bare (0001) face of ruthenium, inhibitor layer of benzenethiol (bound by PhSH → C6H5* + S* + ½ H2), 1.57 nm² cell, 0.6 molecules per nm² by r2SCAN+rVV10 (remark: the first product reacted further; this form may be reached only by further steps) → average carbon–ruthenium distance for the bonds that attach the adsorbate to the surface 2.27 angstrom, mean q_B of the largest adsorbed fragment of each molecule -0.56 e, μ_cell(inhibited) − μ_cell(uninhibited), positive for the positive end outward 0.44 e Å